Computed values

When Nb3ReSe8 (Cm) is calculated with r2SCAN+D3(BJ) (remark: doubtful), the density of states within about 0.4 eV of the Fermi level is 0.270 states/eV per atom and the spin polarisation near the Fermi level is -26.09 %.